Calculations on a C atom (in C2H5O; bonded to 3 H and C) of reacted Si(OEt)4 (split into C6H15O3Si (on Hf and O) and C2H5O (on Hf)) on fluorine-terminated m-HfO2(001) with a bridging F density of 7.6 nm⁻² (surface coverage 0.95 nm⁻²) with r²SCAN ΔSCF on r²SCAN+rVV10 geometries (remark: its lab check passed, but had no case like this; one of several forms of this termination; the surface is metastable, as it has a lower form; other products may be lower) yield a C 1s binding energy (referenced to the vacuum level of the adsorbate-free surface, calibrated to one measured line) of 290.18 eV.